Within r²SCAN+rVV10, a parallel bilayer of H-WTe2 on SnS2 with its upper layer shifted 1/6 of the cell's long diagonal from AbC CaC stacking (sites lettered from the bottom, anions in capitals, strained to a common lattice, AbC AbA is at 1/3) (remark: not checked against measurements; rough, as the gap is nearly or fully closed) is found to have an energy relative to AbC AbA stacking of 44.76 meV per unit cell, an interlayer spacing between the facing atomic planes of 3.712 Å and an electrostatic potential step (vacuum above minus below) of 170.1 mV.